Computed values

When a Ga atom (neighbours O at 1.88, 1.92, 2.00 and 2.14 Å; H at 1.60 Å; nearest metal Ga at 3.06 Å; 1.6 Å from the defect) at interstitial H (charge -1; as H on metal; nearest metals Ga at 1.6 Å, Ga at 2.6 Å, In at 2.7 Å, Zn at 2.9 Å and Ga at 3.0 Å) in glassy InGaZnO4 is calculated with LAK on r2SCAN geometries (remark: such values missed their lab check; a learned potential made the glass; usually not the lowest form at this charge), the ⁷¹Ga C_Q is -28.5 MHz and the EFG asymmetry parameter η is 0.22.